Calculated properties

* La2Au2In (P4/mbm), (211) surface: r2SCAN+rVV10 electron work function 3.20 eV
* W2Si3 (I4/mmm), (110) surface: DFT (r2SCAN) electron work function 4.46 eV
* Ti2TaAu2B4(0001) surface (P-3m1, #164): DFT (r2SCAN) electron work function 4.13 eV
* CaHf2ZrN4(10-10) surface (P63/mmc, #194): DFT (r2SCAN) electron work function 2.57 eV
* MoTeSe(100) surface (C2/m, #12): r2SCAN+rVV10 electron work function 4.89 eV
* L11 PtCu (R-3m), (01-12) surface: DFT (r2SCAN) electron work function 5.31 eV
* CaYSi2Te6(20-1) surface (P21, #4): r2SCAN+rVV10 electron work function 5.04 eV
* Zr2Fe3Co (R-3m), (02-21) surface: DFT (r2SCAN) electron work function 4.07 eV